Calculated properties

With HSE06 ΔSCF on r2SCAN+rVV10 geometries, we obtain for an F atom (bonded to 2 Hf of the surface) of reacted NF3 (split into NO (with O from the slab, on O) and 3 × F (on Hf)) on OH-terminated m-HfO₂(001) (7.6 bridging OH nm⁻²) (adsorption density 0.95 nm⁻²) (remark: its lab check passed, but had no case like this; other products may be lower) a F 1s BE (vs. E_vac of the adsorbate-free surface, one-point calibration to experiment) of 689.87 eV.